bare Rh(111), surface Rh atom (bonded to 9 Rh, and to Br of the adsorbate; 0.1 Å above the adsorbate-free surface's top heavy atom) beside intact adsorbed HBr, coverage 1.01 per nm² by RPBE ΔSCF on r²SCAN+rVV10 geometries (remark: at best metastable, as a reacted form is lower) => Rh 3d5/2 core-level binding energy (CLBE, Fermi-level reference, aligned to one measured peak) 306.92 eV, Rh 3d5/2 chemical shift referenced to the substrate's own Rh 3d5/2 line -0.30 eV